Ga2Ru4Sc3Hf3 (space group I4/mmm, tetragonal) by PET-OMAD-S (machine-learned potential) -> transverse speed of sound in a polycrystal 2.708 km/s, elastic Debye temperature 350.4 K
BaSr5S2Te2Se2 (space group Pm) by r²SCAN -> transverse speed of sound in a polycrystal 2.453 km/s, elastic Debye temperature 252.2 K
ordered FeNi5As0.5P0.5 (space group I4/mmm, tetragonal) by PET-OMat-S (machine-learned potential) -> transverse speed of sound in a polycrystal 2.961 km/s, elastic Debye temperature 434.3 K
Sn2RhIr3 (space group Pmn21, orthorhombic) by PET-MAD-S 1.6 (machine-learned potential) -> transverse speed of sound in a polycrystal 2.207 km/s, elastic Debye temperature 293.5 K
CuSc6TeSe (space group P-6, hexagonal) by HSE -> transverse speed of sound in a polycrystal 3.261 km/s, elastic Debye temperature 389.9 K
ordered Ba0.5Sr0.5LaNSe (space group Pc, monoclinic) by PET-OMat-S (machine-learned potential) -> transverse speed of sound in a polycrystal 2.033 km/s, elastic Debye temperature 219.0 K
In2PdMg5 (space group I4/mmm, tetragonal) by GGA-PBEsol -> transverse speed of sound in a polycrystal 2.062 km/s, elastic Debye temperature 254.4 K
RhCr (space group Cmmm, orthorhombic) by GGA-PBEsol -> transverse speed of sound in a polycrystal 2.798 km/s, elastic Debye temperature 405.1 K
Pt6Al7InSi (space group P1) by MACE-MPA-0 (machine-learned potential) -> transverse speed of sound in a polycrystal 2.376 km/s, elastic Debye temperature 311.8 K
Ga3CdZn2V (space group C2/m, monoclinic) by HSE -> transverse speed of sound in a polycrystal 2.748 km/s, elastic Debye temperature 354.4 K
MgAgInSeS2 (space group Cm) by PET-OMat-S (machine-learned potential) -> transverse speed of sound in a polycrystal 1.895 km/s, elastic Debye temperature 215.1 K
Ga8Ni3CoBa4 (space group Cm, monoclinic) by PET-OMat-S (machine-learned potential) -> transverse speed of sound in a polycrystal 1.825 km/s, elastic Debye temperature 214.9 K
ordered Mg0.5Cd0.25Hg0.25Te0.5Se0.5 (space group P1, triclinic) by PET-OMAD-S (machine-learned potential) -> transverse speed of sound in a polycrystal 1.507 km/s, elastic Debye temperature 162.1 K
Ta3NbCr8 (space group P-4m2) by PET-OMat-S (machine-learned potential) -> transverse speed of sound in a polycrystal 2.600 km/s, elastic Debye temperature 362.8 K
MoVTa4 (space group I4/mmm, tetragonal) by MACE-MPA-0 (machine-learned potential) -> transverse speed of sound in a polycrystal 1.869 km/s, elastic Debye temperature 244.5 K
Sc2Co3RhSn2 (space group Fmmm) by MACE-MPA-0 (machine-learned potential) -> transverse speed of sound in a polycrystal 2.522 km/s, elastic Debye temperature 337.4 K